Simulation summary

We ran MACE-MPA-0 (machine-learned potential) on Al2MgO6Sn in R3, #146 (remark: without LO-TO splitting) and found that its highest Γ-point phonon frequency is 674 cm^-1. We ran r2SCAN on NiSiTa in F-43m, #216 (remark: without LO-TO splitting) and found that its highest Γ-point phonon frequency is 306 cm^-1.